DFT results

1. orthorhombic cesium copper protactinium selenide (Cs2CuPaSe4) (No. 70): r2SCAN+rVV10 magnetization M 0.00 μB per atom
2. monoclinic HgTi2N2Cl4 (No. 15): r2SCAN+rVV10 enthalpy of formation -1.52 eV per atom
3. trigonal K2Al2Sb2O7 (No. 164): r2SCAN+rVV10 enthalpy of formation -2.37 eV per atom
4. tetragonal Mg2NCl (No. 122): r2SCAN volume per atom 17.6 Å^3/atom